CaSbO2Cl (P21/m) by r2SCAN+rVV10 → compression modulus 53 GPa
Cd2Si2As3P (C2) by r2SCAN → elastic shear modulus 36 GPa, Young's modulus (Y) 94 GPa
pyrite-type MgSe2 (Pa-3) by strained cells' levels (r2SCAN, without spin-orbit coupling) → deformation potential constant E_1 for electrons 0.4 eV
chalcopyrite MgGeP2 by HSE06+D3 → calculated E_g 2.00 eV [measured: MgGeP2 (sphalerite, F-43m): band gap = 2.0 eV]
Mn3Co8Si5 (Pm-3m) by Meep, on r2SCAN → ER of the wire-grid polarizer (WGP) at 365 nm 40.0 dB, WGP transmittance at 365 nm 64 %
YScAl (Cmcm) by r2SCAN → magnetic moment 0.00 μB per atom
α-Mg3Bi2 (P-3m1) by Meep, on r2SCAN with the gap of HSE06 → ER of the wire-grid polarizer (WGP) at 193 nm 8.0 dB, WGP transmittance at 193 nm 27 %
Mg3ZnTe4 (I-42m) by r2SCAN → ρ 4.15 g/cm³, ΔE vs. competing phases 12 meV/atom, cohesive energy 2.89 eV per atom
Co2VSi (Fm-3m) by r2SCAN → ρ 7.33 g/cm³, ΔE vs. competing phases -59 meV/atom, cohesive energy 5.16 eV per atom, total density of states (TDOS) at E_F 0.67 per eV per atom
CaNiSi2 (Cmcm) by time-dependent r2SCAN → TDDFT principal electron energy-loss peak position 16.6 eV
La4S3 (Cmmm), (110) surface by r2SCAN → E_surf 0.99 J/m²
Ba4ZnO (Cmcm) by r2SCAN, with independent particles → thin-film extinction coefficient (k) at λ = 365 nm 1.00, film n at 365 nm 1.21
SrGa2As2 (P2/m), (001) surface by r2SCAN → E_surf 0.49 J/m²
Mg3Te2Se (Cc), (010) surface by r2SCAN+rVV10 → E_surf 0.51 J/m²
Cd4ZnSe5 (I-4), temperature: 300 by r2SCAN+rVV10 → phonon thermal conductivity along the c axis at room temperature from r2SCAN Boltzmann transport calculations 4.07 W/mK
MgRu4Si3 (P4/mmm), (001) surface by r2SCAN → E_surf 2.23 J/m²
Zr5InPb3 (P63/mcm) by r2SCAN → calculated E_g 0.00 eV
Be2Si2Sb3P (C2), temperature: 300, mass of: P, mass: 121.8 by Boltzmann equation in r2SCAN, with P's mass set to 121.8 → relative coherence contribution to the lattice thermal conductivity at room temperature (BTE, r2SCAN, one element's mass changed) 0.04 %, 4-phonon to total scattering rate ratio τ_4ph⁻¹/τ_tot⁻¹ for heat-carrying modes with one element's mass rescaled (phonon BTE, r2SCAN, 300 K) 16.7 %, mean free path Λ_50 at which the normalized cumulative κ_lat reaches 0.5 (r²SCAN BTE, one element's mass modified, T = 300 K) 240.7 nm, lattice thermal conductivity along the a axis at room temperature from the Boltzmann transport equation in r2SCAN with the atomic mass of one element changed 71.32 W/mK, b-direction κ_ph at room temperature from the Peierls–Boltzmann equation at the r²SCAN level, with one element assigned a different atomic mass 70.37 W/mK, κ_L along c at room temperature (r2SCAN BTE, mass of one atomic species changed) 74.44 W/mK
chalcopyrite AgGaSe2 (I-42d), temperature: 300, mass of: Ag, mass: 63.5 by Boltzmann equation in r2SCAN, with Ag's mass set to 63.5 → relative coherence contribution to the lattice thermal conductivity at room temperature (BTE, r2SCAN, one element's mass changed) 13.07 %, 4-phonon to total scattering rate ratio τ_4ph⁻¹/τ_tot⁻¹ for heat-carrying modes with one element's mass rescaled (phonon BTE, r2SCAN, 300 K) 32.8 %, mean free path Λ_50 at which the normalized cumulative κ_lat reaches 0.5 (r²SCAN BTE, one element's mass modified, T = 300 K) 8.7 nm, lattice thermal conductivity along the a axis at room temperature from the Boltzmann transport equation in r2SCAN with the atomic mass of one element changed 1.16 W/mK, b-direction κ_ph at room temperature from the Peierls–Boltzmann equation at the r²SCAN level, with one element assigned a different atomic mass 1.16 W/mK, κ_L along c at room temperature (r2SCAN BTE, mass of one atomic species changed) 1.01 W/mK
UCoNi (Imma) by r2SCAN → elastic shear modulus 59 GPa, Young's modulus (Y) 156 GPa
Cu2AlBSe4 (I-4), (103) surface by r2SCAN → E_surf 0.52 J/m²
OsSbSe (P21/c) by r2SCAN → compression modulus 146 GPa
Sc6Fe2Tl (Immm) by r2SCAN → average screening-induced shift of the scandium 2p3/2 level -0.10 eV
KSmS2 (R-3m) by HSE06 (remark: 4f levels left out) → calculated direct gap E_g^dir 3.79 eV